[HSE] Ge3As2Te6 (R3m): calculated band-gap energy (incl. SOC) = 0.00 eV
[HSE] YSnTe3 (C2/m): calculated band-gap energy (incl. SOC) = 0.00 eV
[r²SCAN] Mg3Ga3Sn (Cmmm): calculated band-gap energy (incl. SOC) = 0.00 eV
[r²SCAN] Sc2GaTe (Cmcm): calculated band-gap energy (incl. SOC) = 0.00 eV
[r²SCAN] Mn2Pt9As (P4/mmm): calculated band-gap energy (incl. SOC) = 0.00 eV
[r²SCAN] Mg2Au2Zn (Immm): calculated band-gap energy (incl. SOC) = 0.00 eV
[HSE] SnGeTe3 (P-31m): calculated band-gap energy (incl. SOC) = 0.00 eV
[r²SCAN] Ti4TaBi2 (I4/mcm): calculated band-gap energy (incl. SOC) = 0.00 eV
[HSE] CaIr2GaP (P4/nmm): calculated band-gap energy (incl. SOC) = 0.00 eV
[HSE] CuAuTe4 (P2/c): calculated band-gap energy (incl. SOC) = 0.00 eV
[r²SCAN] Ti5AlSb2 (I4/mcm): calculated band-gap energy (incl. SOC) = 0.00 eV
[r²SCAN] Ca3Au9In2 (Immm): calculated band-gap energy (incl. SOC) = 0.00 eV